transition-state theory on HSE06-D3(BJ)//r2SCAN+rVV10 run on Si(100)-(2×1), with one Cl on each dimer atom, etch step (*Si)2SiCl2 + Cl2(g) → (*Si)SiCl3 + *SiCl (Cl2 breaking the Si-Si back bond; once the site has reacted with 1 Cl2), 1.18 nm² cell (remark: r2SCAN+rVV10 missed its lab check on barriers; a lower path may exist; includes the strain of a crowded layer) finished: log10 of the rate of crossing the barrier in s⁻¹ (from the gas at 1 Torr, per free site, 25 °C) = -6.5, log10 of the rate of crossing the barrier in s⁻¹ (from the gas at 1 Torr, per free site, 250 °C) = -2.8, log10 of the rate of crossing the barrier in s⁻¹ (from the gas at 1 Torr, per free site, 600 °C) = -0.6, log10 of the rate constant of crossing the barrier in s⁻¹ (from the adsorbed state, 25 °C) = 0.1, log10 of the rate constant of crossing the barrier in s⁻¹ (from the adsorbed state, 250 °C) = 5.0
transition-state theory on HSE06-D3(BJ)//r2SCAN+rVV10 run on amorphous SiO2 surface with 1.4 free OH/nm², etch step (*O)3Si(OH) + HCl(g) → (*O)3SiCl + H2O(g) (HCl replacing OH), at the Si that starts bonded to O at 1.62, O at 1.64, O at 1.64 and O at 1.66 Å, whose 1.62 Å bond breaks, 1.45 nm² cell (remark: r2SCAN+rVV10 missed its lab check on barriers; one patch of a glass that a learned potential made; one site of one small amorphous model; other bonds change too; the surface is metastable, as it has a lower form) finished: log10 of the rate of crossing the barrier in s⁻¹ (from the gas at 1 Torr, per free site, 25 °C) = -12.8, log10 of the rate of crossing the barrier in s⁻¹ (from the gas at 1 Torr, per free site, 250 °C) = -6.5, log10 of the rate of crossing the barrier in s⁻¹ (from the gas at 1 Torr, per free site, 600 °C) = -3.1, log10 of the rate constant of crossing the barrier in s⁻¹ (from the adsorbed state, 25 °C) = -8.9, log10 of the rate constant of crossing the barrier in s⁻¹ (from the adsorbed state, 250 °C) = 0.0, log10 of the rate constant of crossing the barrier in s⁻¹ (from the adsorbed state, 600 °C) = 4.6